| formula | space group | case | functional | remark | result |
|---|---|---|---|---|---|
| GaAs | F-43m | Hf migration by the interstitial mechanism, zinc-blende, charge +1, unpaired electrons: 3 | HSE06 | The search reached its limit of time before it had tried every likely hop, so a lower path is likelier than usual; If the spin changes on the way, to 1 unpaired electrons, the barrier in r2SCAN could be as low as 0.88 eV | 3D migration energy barrier Em 1.88 eV |
| Ag2CdSiSe2S2 | C2 | Ag migration by the interstitial mechanism, charge: 1, path: the easiest | r2SCAN on a learned potential's paths | - | Em 0.10 eV |
| bulk 2H-molybdenum disulfide | - | Fe diffusing interstitially, charge state 0, unpaired electrons: 2 | HSE06 | By the program's test, r2SCAN's top is a crossing of two electronic states, and not a smooth saddle; In r2SCAN, at the highest saddle, 1.0 electrons are in levels that lie above the host's conduction edge or under 0.15 eV below it, so they may be the host's, and the defect may not hold this charge there | migration barrier within the (0 0 1) plane 0.41 eV |
| zinc-blende boron arsenide | - | Ti diffusing interstitially, charge state +1, unpaired electrons: 3 | r2SCAN | If the spin changes on the way, to 1 unpaired electrons, the barrier in r2SCAN could be as low as 2.75 eV; If the spin changes on the way, to 1 unpaired electrons, the barrier in HSE06 could be as low as 2.76 eV; this method missed its lab check | energy barrier for migration in three dimensions 3.35 eV |
| zircon-type hafnium silicate | - | Mg diffusing interstitially, charge state +2 | RPA+ on HSE06's orbitals | this method missed its lab check | activation energy for migration along [0 0 1] 0.34 eV |
| monoclinic zirconia | - | Mo diffusing interstitially, charge state +2, unpaired electrons: 2 | RPA+ on r2SCAN's orbitals | In HSE06 the form with 0 unpaired electrons is 0.13 eV lower, and its own barrier is 3.35 eV; this method missed its lab check | activation energy for migration along [1 0 1] 2.73 eV |
| wurtzite aluminum nitride | - | Pd diffusing interstitially, charge state 0 | RPA+ on HSE06's orbitals | this method missed its lab check | migration energy within the (0 0 1) plane 1.18 eV |
| rutile titanium dioxide | - | N diffusing interstitially, charge state +3 | RPA+ on r2SCAN's orbitals | this method missed its lab check | energy barrier for migration in three dimensions 0.94 eV |
| orthorhombic magnesium germanium nitride | - | Mg diffusion via vacancies, ion charge: 2, path: the easiest | r2SCAN on a learned potential's paths | - | Em 0.85 eV |
| wurtzite-derived Zn₃MoN₄ | - | Zn diffusing interstitially, ion charge: 2, path: the easiest | HSE06 on a learned potential's paths | - | Em 0.31 eV |
| BeO | - | B migration by the interstitial mechanism, wurtzite, charge +3 | r2SCAN | r2SCAN's barrier changed by +0.32 eV from the smaller supercell to the larger, so it may not be converged in the cell's size; this method missed its lab check | energy barrier for migration in three dimensions 1.81 eV |
| β-silicon nitride | - | Fe diffusing interstitially, charge state +1, unpaired electrons: 3 | HSE06 | - | migration barrier Em in the [0 0 1] direction 0.55 eV |